Q: What does r2SCAN+rVV10 give for the etch step (*O)2SiF2 + ClF3(g) → (*O)SiF3 + *OClF2 (ClF3 breaking the Si-O back bond; once the site has reacted with 1 HF) on SiO2 (amorphous, F coverage 4.1 nm⁻²) (at the Si atom initially bonded to two F (1.56, 1.57 Å) and two O (1.60, 1.60 Å), 1.60 Å bond cleaved, 1.45 nm² surface cell) (remark: one patch of a glass that a learned potential made; one site of one small amorphous model; the surface is metastable, as it has a lower form; charges from the smooth valence density)?
A: The net Bader charge on the atoms originating from the gas at the transition state is -0.25 e and the combined Bader charge of the atoms originally in the gas phase, with the products still adsorbed is -0.44 e.

Task: estimate the r2SCAN+rVV10 result for the reaction ZrCl4 → ZrCl3* + Cl* (dissociative adsorption) on bare wurtzite ZnO(10-10) (1.34 nm² cell) (remark: charges from the smooth valence density).
Answer: net Bader charge on the gas-derived atoms at the transition state -0.08 e and Q_Bader (gas-derived atoms, adsorbed products) -0.05 e